DFT results

In$_6$P$_2$As$_3$Sb (space group Cm)
functional: PET-MAD-S 1.6 (machine-learned potential)
speed of sound (shear waves, polycrystal): 2.198 km s⁻¹
Debye characteristic temperature from elastic data: 239.4 K

RuNiSi4 (space group P4/mmm), Ir substituting for Ru, 1 in 4
functional: DFT-LDA
near-Fermi-level density of states (DOS, window half-width ≈ 0.4 eV): 0.313 states/eV per atom

HfGeO$_4$ (space group I4$_1$/a), V$_\text{O}^{0}$, supercell of 24 atoms
functional: r2SCAN meta-GGA
theoretical width of the largest electronic gap close to E$_F$: 3.322 eV
theoretical energy separation between the highest filled and lowest empty states: 3.322 eV

MgRuN2 (space group R3m), (11-20) surface, 6.5 Å film
functional: GGA-PBEsol
remark: doubtful: it includes the strain energy of another functional's geometry
specific surface energy: 0.84 J m-2

TaMoSe$_4$ (space group Pmmn)
functional: r2SCAN+rVV10
remark: doubtful
near-Fermi-level density of states (DOS, window half-width ≈ 0.4 eV): 0.453 states/eV per atom

AcH$_2$(111) (space group Fm$\bar{3}$m), t$_{film}$ = 13.5 Å
functional: r2SCAN meta-GGA
specific surface energy: 0.63 J m-2

FeCoMnNi (space group P4mm), (110) surface, 4.1 Å film
functional: MEAM (force field)
specific surface energy: 1.64 J m-2

ordered Zr$_{0.5}$Ti$_{0.5}$VSi$_4$ (space group C222)
functional: GGA-PBE
near-Fermi-level density of states (DOS, window half-width ≈ 0.4 eV): 0.353 states/eV per atom
mixing energy relative to TiVSi$_4$ and ZrVSi$_4$ in the F222 structure: 3.723 meV atom⁻¹

TiSnSe$_4$ (space group C2/m)
functional: PET-OMAD-S (machine-learned potential)
remark: doubtful: it includes the strain energy of another functional's geometry
formation energy from the elements: -0.68 eV/atom

PdPb$_2$Sn$_2$ (space group P2/c)
functional: PET-MAD-S 1.6 (machine-learned potential)
volume: 26.2 A^3/atom

HfSeTe, Sb substituting for Se in a sheet, 25% Sb
functional: WC
near-Fermi-level density of states (DOS, window half-width ≈ 0.4 eV): 0.275 states/eV per atom

Fe$_6$Co$_4$NiPd (space group I4/mmm)
functional: GGA-PBE
crystal density: 8.560 g/cc
mean nearest-neighbor separation: 2.474 Å
a-axis length: 3.857 Å
c: 19.19 Å
mean Ni–neighbor distance (14 nearest neighbors): 2.750 Å
mean Pd–neighbor distance (14 nearest neighbors): 2.751 Å

α-LiGaO$_2$(11$\bar{2}$0) (space group R$\bar{3}$m), t$_{film}$ = 7.2 Å
functional: SevenNet-l3i5 (machine-learned potential)
specific surface energy: 1.39 J m-2

gamma-TiCu (space group P4/nmm), (001) surface, 5.9 Å film
functional: GGA-PBE
near-Fermi-level density of states (DOS, window half-width ≈ 0.2 eV): 2.341 states/eV per atom

ordered PbSe$_{0.2}$Te$_{0.8}$ (space group R$\bar{3}$m)
functional: HSEsol
theoretical smallest direct gap: 0.936 eV

LiNiCdIn (space group F-43m)
functional: GGA-PBE
a-axis length: 6.384 Å
crystal density: 7.478 g/cc
mean nearest-neighbor separation: 2.764 Å
closest atom–atom distance: 2.764 Å

TiNbN2 (space group P4/mmm)
functional: GGA-PBEsol
a-axis length: 3.042 Å
c: 4.294 Å
crystal density: 7.053 g/cc
mean nearest-neighbor separation: 2.147 Å
mean N–neighbor distance (6 nearest neighbors): 2.150 Å

Sn2Ge2S7Se (space group P3m1)
functional: PBE+D3(BJ)
mixing energy relative to Sn$_4$S$_7$Se and Ge$_4$S$_7$Se in the P3m1 structure: 32.99 meV atom⁻¹

C54 TiGe$_2$(100) (space group Fddd), t$_{film}$ = 6.2 Å
functional: PBE+rVV10L
remark: doubtful: it includes the strain energy of another functional's geometry
specific surface energy: 1.78 J m-2

alpha-Si$_3$N$_4$ (space group P31c), V$_\text{N}^{0}$ (site 4 of 4), supercell of 28 atoms
functional: GGA-PBE
net μ$_{spin}$ per cell: 0.999 μB
largest on-site spin moment: 0.108 μB

C49 TiSi$_2$ (space group Cmcm), Hf$_\text{Ti}$, x_Hf = 10%
functional: GGA-PBE
a-axis length: 3.561 Å
cell parameter along the b axis: 13.69 Å
c: 3.586 Å
average distance from the dopant site to its 10 nearest neighbors: 2.731 Å
change in cell volume per atom: 1.591 %

L11 PtCu(10$\bar{1}$0) (space group R$\bar{3}$m), t$_{film}$ = 4.7 Å
functional: vdW-DF-C09
remark: doubtful: it includes the strain energy of another functional's geometry
specific surface energy: 2.51 J m-2

ordered Mg$_{0.5}$Zn$_{0.5}$O(110) (space group P4/mmm), t$_{film}$ = 8.6 Å
functional: PBEsol+U
ionization potential: 5.20 eV

cubic Laves phase TaCo$_2$, Fe$_\text{Co}$, 1/16 substitution
functional: GGA-PBE
near-Fermi-level density of states (DOS, window half-width ≈ 0.4 eV): 1.423 states/eV per atom
spin polarisation near the Fermi level: -13.21 %
largest on-site spin moment: 1.657 μB